Ca1 F2 (#225), cubic fluorite, shear plane (001), shear direction [100], all other σij = 0
functional: DFT (r2SCAN)
length of the most stretched Ca–F bond at 17.5% shear strain: 2.475 Å
length of the most stretched Ca–F bond at 21% shear strain: 2.506 Å